{"compound": "amorphous Hf2Si2O5N2", "system": "reaction Si-O + H2 → Si-H + H-O of one molecule with one Si-O bond, at one 1.59 Å bond picked as typical, with the attacked Si bonded to 2 O and 2 N, and the leaving O to 1 Si and 1 Hf at an angle of 171° to the bond", "method": "r2SCAN+rVV10", "remark": "a learned potential made the glass; the attacked bond doesn't fully break", "calculated supercell bandgap at the Γ point in the transition state [eV]": 2.83, "calculated Eg (supercell, Γ, product state) [eV]": 3.08}